Calculated properties

crystal, system, theory, remark, activation barrier from the adsorbed reactant [eV]
reaction (CH3)2NNH2* → N(CH3)2* + NH2* on Ru(0001) precovered with 1.9 (MeCp) per nm², slab cell with a surface area of 1.59 nm², rev-vdW-DF2, this method missed its lab check on clean surfaces' barriers, 0.32